Calculated properties

Bi1 Sb1 Te3 (P2/m, monoclinic), Si_i center, ordered phase of the alloy
functional: HSE06
remark: this charge state isn't settled
nearest-neighbour distance d_NN of Si (neighbour: Te), charge +4: 2.48 Å
nearest-neighbour distance d_NN of Si (neighbour: Te), charge +2: 2.86 Å
nearest-neighbour distance d_NN of Si (neighbour: Te), charge 0: 2.45 Å

Cd1 Mg3 Te4 (P-43m, cubic), Si_Mg center, ordered phase of the alloy
functional: DD-RSH-CAM
nearest-neighbour distance d_NN of Si (neighbour: Te), charge +2: 2.54 Å
Si off-site displacement, q = +2: 0.02 Å
nearest-neighbour distance d_NN of Si (neighbour: Te), charge -1: 2.76 Å
Si off-site displacement, q = -1: 1.40 Å
nearest-neighbour distance d_NN of Si (neighbour: Cd), charge -2: 2.61 Å
Si off-site displacement, q = -2: 0.84 Å